Computed values

At the r²SCAN+rVV10 level, the (100) surface of Ba2GaBiP in P21/m (ending in P over Ba) shows an outer atoms move out from slab middle (P) of 0.12 Å.
According to r2SCAN meta-GGA, Mn3Co4Al (001) in I4/mmm (MnAl-terminated, with 2 Co beneath and, on the other side, terminated by 2 Co, with 2 Mn beneath) has a mean surface energy of 2.22 J/m² and a mean tensile surface stress averaged over directions of 2.3 N/m.